HfSeTe [#160], lattice parameters set to MoSeTe values | PBE+D3(BJ) | mean distance to the nearest neighbour 2.688 Å | mean distance from the Hf site to its 6 nearest neighbours 2.737 Å